LAK on r2SCAN geometries predicts that 3C-SiC (F-43m) with Ga on 1.56% of the Si sites (7.6×10²⁰ cm⁻³) (periodic array of neutral dopants, at the undoped r2SCAN lattice, no spin-orbit coupling) (remark: not checked against measurements) has a rigid-band Fermi energy measured downward from the valence band edge of the dopant-free host at matched hole density of 0.099 eV and a DOS(EF) of the pristine host under equivalent rigid-band hole doping of 1.1e+22 per eV per cm³.
TASK on r2SCAN geometries predicts that 4H-SiC (P63mc) doped with 7.6×10²⁰ cm⁻³ B (1.56% of the Si sublattice) (periodic array of neutral dopants, site beside 4 C (hexagonal), at the undoped r2SCAN lattice, site symmetry 3m, no spin-orbit coupling) (remark: not checked against measurements; another form is close in energy, and other methods may prefer it) has a rigid-band Fermi energy measured downward from the valence band edge of the dopant-free host at matched hole density of 0.138 eV and a DOS(EF) of the pristine host under equivalent rigid-band hole doping of 8.1e+21 per eV per cm³.
TASK on r2SCAN+rVV10 geometries gives hexagonal MoSe2 (2H, P63/mmc) with 6.25% As occupancy of the Se site (2.0×10²¹ As atoms/cm³) (bulk layered crystal, periodic array of neutral dopants, at the undoped r2SCAN+rVV10 lattice, no spin-orbit coupling) (remark: not checked against measurements) a rigid-band Fermi energy measured downward from the valence band edge of the dopant-free host at matched hole density of 0.478 eV and a DOS(EF) of the pristine host under equivalent rigid-band hole doping of 1.4e+22 per eV per cm³.
r²SCAN predicts that the F-43m phase of SiGe with B-for-Si substitution at 6.25% of the Si positions (doping level 1.5×10²¹ cm⁻³) (ordered alloy, periodic array of neutral dopants, at the undoped r2SCAN lattice, no spin-orbit coupling) (remark: not checked against measurements) has an E_VBM − EF of the pure host at equal hole concentration with a homogeneous compensating background charge of 0.448 eV.